Crystal, Symmetry, Theory, Result
orthorhombic F5Rb2Ti, Immm, DFT-HSE06, computed band gap Eg 3.31 eV
monoclinic Cs3NaNp2Te6, C2/m, r²SCAN+rVV10, first-neighbor distance r(Np–Te) 3.07 Å; first-neighbor distance r(Na–Te) 3.24 Å; first-neighbor distance r(Cs–Te) 3.71 Å
triclinic AmO5Te, P-1, DFT-HSE06, computed band gap Eg 2.33 eV
tetragonal CrFe2Rh9, P4/mmm, DFT-r2SCAN, compression modulus 241 GPa